Calculated properties

| formula | space group | case | method | remark | computed band gap E_g [eV] | observed |
|---|---|---|---|---|---|---|
| h-MgO | P63/mmc | at 4 GPa | LDA | - | 3.50 | MgO (Fm-3m) at ambient pressure: band gap 7.83 eV |
| galena (PbS) | - | - | HSE06 | - | 0.81 | band gap 0.42 eV (NaCl type) |
| LiCo2Ge | Fm-3m | - | PBEsol+DMFT | - | 0.00 | - |
| CsIrTe2 | R-3m | +2.25% uniaxial strain along [0001] | MVS | - | 1.72 | - |
| SnIn2ZnN4 | I-42m | - | HSE06 | - | 0.85 | - |
| Ti2HgZnO6 | R3 | +2.4% uniaxial strain along [0001], other dimensions held | HSEsol | - | 3.74 | - |
| Au2VNb | P4/mmm | +1.5% biaxial strain in the (110) plane | HSE06 | - | 0.00 | - |
| wurtzite CdSe | P63mc | - | HSE06 | - | 1.58 | band gap 1.7 eV (300 K) |
| ordered Zr0.5Ti2.5Sn | I4/mmm | - | WC | - | 0.00 | - |
| Hf2ZrSnS8 | C2/m | - | vdW-DF | - | 0.00 | - |
| 2H-VTe2 | - | - | HSE06 | - | 0.36 | - |
| L12 AlNi3 | - | +3.6% biaxial strain in the (110) plane, other dimensions held | SOGGA | - | 0.00 | unstrained AlNi3 (Cu3Au type, Pm-3m): band gap 0 eV (a metal, no gap) |
| TaMo4N5 | Amm2 | - | r2SCAN | - | 0.00 | - |
| AlP | P4_2/mnm | +3% uniaxial strain along [001] | GW (G0W0 from r²SCAN) | - | 2.39 | unstrained AlP (phase not stated): band gap 2.45 eV (approximate) |
| RhAgRb2F6 | Fm-3m | - | BLYP | - | 1.27 | - |
| InN | F-43m | - | HSE06 | - | 0.56 | band gap 0.61 eV (zincblende, direct) |
| Zn3Cd3S2Te4 | Cm | - | evGW0@r²SCAN | - | 1.30 | - |
| SnTiSSe3 | Cm | - | r²SCAN+D3(BJ) | doubtful | 0.39 | - |
| MgTiNi4 | F-43m | - | HSE06 | - | 0.00 | - |
| Zn2CdMgSe4 | R3m | on the lattice of MgCdZn2S4 | DSH | - | 3.15 | - |
| AlGa4PN3Sb | Cm | - | LDA | - | 0.00 | - |
| ZrSn2C3 | Imm2 | - | HSE06 | - | 1.84 | - |
| BeCdGe2Bi4 | I-4 | on the lattice of BeCdSn2Bi4 | HSE06 | - | 0.00 | - |
| Sc2SbSe | P4/mmm | - | mBEEF | - | 0.00 | - |